Formula; Space group; experiment; Method; Remark; Formation energy [eV/atom]
SnGe3Te4; Cmc2_1, no. 36; -; DFT (LDA); doubtful: it includes the strain energy of another functional's geometry; -0.1
GaNbO4; C2/m, no. 12; -; SevenNet-0+D3(BJ) (machine-learned potential); -; -2.3
TaB2; I4_1/amd, no. 141; TaB2 (hexagonal, P6/mmm): formation enthalpy -209.3 kJ/mol; DFT-HSE06; doubtful: it includes the strain energy of another functional's geometry; -0.7
Cu2C3S3; P-1, no. 2; -; rev-vdW-DF2; doubtful: it includes the strain energy of another functional's geometry; 0.0
ZrTiPt2Se6Te2; Cm; -; r²SCAN+D3(BJ); -; -0.9
Cr2MoCo5; Cmmm, no. 65; -; DFT-r2SCAN; -; 0.3
Tl2ZrCl4Br2; C2/m, no. 12; -; DFT-PBEsol; -; -1.5
Pb2Cd2Sn4TeS7; Cm; -; DFT-PBEsol; -; -0.4
HfTi3C3N; R3m; -; DFT-PBEsol; -; -1.2
Rh3Ni4; I4/mmm, no. 139; -; DFT-PBEsol; -; 0.1
Ti3FeRu5Si3; Imm2, no. 44; -; DFT-r2SCAN; -; -0.9
AsS2; P2_1, no. 4; -; r²SCAN+rVV10; -; -0.2